DFT results

Compound & Space group & Case & Method & Remark & Result \\
\hline
zincblende GaAs & F4̄3m & substitutional Pd impurity at the Ga site, μ_tot(q = +1) = 2 μB, μ_tot(q = 0) = 3 μB & HSE06 hybrid DFT & the spin is unsure; such values missed their lab check & PL FWHM (0 K, electron capture, initial charge +1) 0.09 eV \\
rhombohedral LaAlO3 & R-3c & Mn on Al's site, net spin 4 μB at charge 0 and 5 μB at charge -1 & HISS & such values missed their lab check & emission FWHM at 0 K for hole capture in charge state -1 0.58 eV \\
hexagonal GaN & - & native N interstitial paired with an interstitial H atom, μ_tot(q = +2) = 0 μB, μ_tot(q = +1) = 1 μB & HISS & the pair isn't bound at some charges; such values missed their lab check & PL FWHM (0 K, electron capture, initial charge +2) 0.53 eV \\
cubic In₂O₃ & - & O-site vacancy paired with a substitutional Sn impurity at the In site, In site in a shell of 6 O, mean radius 2.19 Å, charge states +2 and +1 with net moments of 1 μB and 0 μB respectively & HISS & one charge is never the lowest (negative U); the pair isn't bound at some charges; the host also self-traps holes; such values missed their lab check & emission FWHM at 0 K for hole capture in charge state +1 0.46 eV \\
zincblende BN & - & substitutional Zn impurity at the B site, μ_tot(q = +1) = 2 μB, μ_tot(q = 0) = 1 μB & HSE06 hybrid DFT & such values missed their lab check & PL FWHM (0 K, electron capture, initial charge +1) 0.47 eV \\
α-Al2O3 & R-3c & Re on Al's site, net spin 1 μB at charge -3 and 0 μB at charge -4 & DD-r2SCAN & one charge is never the lowest (negative U); an unsure charge correction; such values missed their lab check & emission FWHM at 0 K for hole capture in charge state -4 0.53 eV \\
alpha-quartz SiO2 & P3221 & C on O's site next to a vacancy of O, net spin 1 μB at charge -1 and 0 μB at charge -2 & r2SCAN meta-GGA & such values missed their lab check & emission FWHM at 0 K for hole capture in charge state -2 0.66 eV \\
HfZrO₄ (hafnium zirconium oxide) & Pc & substitutional Ag impurity at the Hf site, μ_tot(q = -2) = 1 μB, μ_tot(q = -3) = 0 μB & DD-r2SCAN & such values missed their lab check & PL FWHM (0 K, electron capture, initial charge -2) 0.58 eV \\